α-cristobalite SiO2(101) with 4.9 single silanols per nm², band of the skeletal bend at C bonded to Mo and O (mixed with the skeletal bend at Mo bonded to five C and O; the 3rd highest in wavenumber of 4 such; one mode per cell) at the reacting site after the step Mo(CO)6 → Mo(CO)5* + CO, 1.6 nm² cell by r2SCAN+rVV10 (remark: the product may have lower forms) => share of the named motion in the band 61 %
Si(100)-(2×1), with one H on each dimer atom, band of the rock of CH2 bonded to C and N (mixed with the rock of CH3 bonded to C; one mode per cell) at the reacting site after the step Si-H* + Hf(NEtMe)4 → Si-NEtMe* + HfH(NEtMe)3, 1.2 nm² cell by r2SCAN+rVV10 (remark: the product may have lower forms) => share of the named motion in the band 47 %